Simulation summary

We ran DFT (PBEsol) on Ga2Ti6C in #123 (uniaxial strain ∥ [001]: +2%) (remark: without LO-TO splitting) and found that its maximum zone-center phonon frequency (no LO-TO splitting) is 739 cm⁻¹.

We ran HSE06+D3(BJ) on YBiO2I2 in P4mm (remark: without LO-TO splitting) and found that its maximum zone-center phonon frequency (no LO-TO splitting) is 490 cm⁻¹.

We ran TM on W2Nb2CN in #119 and found that its electronic density of states near the Fermi level (within about 0.2 eV) is 0.395 states/eV per atom.

We ran r2SCAN meta-GGA on MgSrBaAs2 in #36 (external pressure of 1 GPa) and found that its lattice parameter a is 4.519 Å, its unit cell dimension b is 17.46 Å, its cell length c is 7.565 Å, its theoretical density is 4.441 g/cm^3, its average nearest-neighbor distance is 2.883 Å and its shortest Sr–X distance (X in the first shell) is 3.048 Å.

We ran r2SCAN+D3(BJ) on H2GaBr5 in #1 and found that its lattice parameter a is 5.422 Å, its unit cell dimension b is 6.800 Å, its cell length c is 6.895 Å, its theoretical density is 3.570 g/cm^3 and its average nearest-neighbor distance is 1.845 Å.

We ran r2SCAN meta-GGA on SnSc4O8 in #12 (fixed Ga4SnO8 cell) (remark: without LO-TO splitting) and found that its maximum zone-center phonon frequency (no LO-TO splitting) is 773 cm⁻¹.

When ordered InAs0.8Sb0.2 in #160 (uniaxial strain ∥ [11-20]: +1.5%) is calculated with r2SCAN meta-GGA, the strain energy is 1.293 meV/atom and the σ_uniaxial (tensile > 0) is 0.994 GPa.

When ordered Sc0.6Ga0.2Al0.2N in #160 (uniaxial strain ∥ [0001]: -3%) is calculated with r2SCAN meta-GGA, the strain energy is 10.03 meV/atom and the σ_uniaxial (tensile > 0) is -8.056 GPa.

When ordered Mg0.25Hg0.75O in #215 is calculated with GAM, the electronic density of states near the Fermi level (within about 0.2 eV) is 0.244 states/eV per atom.

We ran MACE-MPA-0 (machine-learned potential) on Al3MnTiHf2 in #183 and found that its mean atomic volume is 17.1 Å³ per atom.

We ran HSE06+BSE on ordered Sc0.25Ga0.25Al0.5N in #156 ([0001] axis strained by -1.5%, remaining dimensions unchanged) and found that its binding energy of the first direct exciton is 0.348 eV, its energy of the first bright exciton is 3.988 eV and its n_BSE(589 nm) is 2.435.

When Al2Nb in #65 is calculated with HSE06 hybrid DFT, the mean atomic volume is 16.0 Å³ per atom.

We ran PBE0 on In2Al3As4Sb in R3m and found that its calculated band gap is 1.70 eV.

When InLaF6 in #225 ((001) biaxial strain, ε = +2%) is calculated with r2SCAN meta-GGA, the theoretical density is 3.441 g/cm^3, the average nearest-neighbor distance is 2.122 Å, the shortest F–X distance (X in the first shell) is 2.071 Å, the maximum first-shell bond length around fluorine is 2.384 Å and the out-of-plane strain ε⊥ for the (001) orientation is -0.359 %.

When WSn3S6Se2 in #156 is calculated with rVV10, the frequency of the lowest Γ-point optical mode (negative values denote imaginary frequencies) is 14.93 cm⁻¹.

We ran HSE12s on LT-PtTiGe and found that its mean atomic volume is 17.3 Å³ per atom.